DFT results

Calculations on MoCl5 adsorbed on a full inhibitor layer of pyrrole (bound by pyrrole + OH* → C4H4N* + H2O; 2.7 per nm²) on amorphous Al<sub>2</sub>O<sub>3</sub> surface bearing 7.2 OH groups per nm² (1.11 nm² supercell) with transition-state theory on optB88-vdW//r2SCAN+rVV10 (remark: not checked against measurements; one patch of a glass that a learned potential made; the slab has a lower form; with estimated vibrations) yield a molecular desorption activation energy from the local Arrhenius slope at 400 °C of 1.44 eV, a base-10 logarithm of the rate constant for desorption of the intact molecule in s⁻¹ at 250 °C of 5.5, a base-10 logarithm of the rate constant for desorption of the intact molecule in s⁻¹ at 400 °C of 8.6 and a base-10 logarithm of the rate constant for desorption of the intact molecule in s⁻¹ at 550 °C of 10.6.
With transition-state theory on rev-vdW-DF2//r2SCAN+rVV10, we obtain for MoO2Cl2 adsorbed on a full inhibitor layer of acetic acid (bound by AcOH + NH2* → C2H3O2* + NH3; 4.3 per nm²), less one molecule per cell, on a-Si<sub>3</sub>N<sub>4</sub> surface bearing 4.3 NH<sub>2</sub> groups and 4.3 NH groups per nm² (1.16 nm² supercell) (remark: not checked against measurements; one patch of a glass that a learned potential made; the slab has a lower form; with estimated vibrations) a molecular desorption activation energy from the local Arrhenius slope at 400 °C of 1.06 eV, a base-10 logarithm of the rate constant for desorption of the intact molecule in s⁻¹ at 250 °C of 7.4, a base-10 logarithm of the rate constant for desorption of the intact molecule in s⁻¹ at 400 °C of 9.7 and a base-10 logarithm of the rate constant for desorption of the intact molecule in s⁻¹ at 550 °C of 11.2.
Calculations on MoCl5 adsorbed on a full inhibitor layer of 3-hexyne (bound by hexyne → C6H9* + ½ H2; 3.2 per nm²), less one molecule per cell, on bare Ru(0001) slab (1.57 nm² supercell) with transition-state theory on rev-vdW-DF2//r2SCAN+rVV10 (remark: not checked against measurements; its electronic state is in doubt; with estimated vibrations) yield a molecular desorption activation energy from the local Arrhenius slope at 400 °C of 2.06 eV, a base-10 logarithm of the rate constant for desorption of the intact molecule in s⁻¹ at 250 °C of -1.3, a base-10 logarithm of the rate constant for desorption of the intact molecule in s⁻¹ at 400 °C of 3.2 and a base-10 logarithm of the rate constant for desorption of the intact molecule in s⁻¹ at 550 °C of 6.0.
With transition-state theory on rev-vdW-DF2//r2SCAN+rVV10, we obtain for WF6 adsorbed on a full inhibitor layer of aniline (bound by aniline → C6H6N* + ½ H2; 4.5 per nm²), less one molecule per cell, on clean TiN(100) (1.78 nm² supercell) (remark: not checked against measurements; it binds more strongly between the inhibitors; the adsorbed precursor is ionized, so this holds only at about one per cell; with estimated vibrations) a molecular desorption activation energy from the local Arrhenius slope at 400 °C of 0.47 eV, a base-10 logarithm of the rate constant for desorption of the intact molecule in s⁻¹ at 250 °C of 10.9, a base-10 logarithm of the rate constant for desorption of the intact molecule in s⁻¹ at 400 °C of 12.0 and a base-10 logarithm of the rate constant for desorption of the intact molecule in s⁻¹ at 550 °C of 12.6.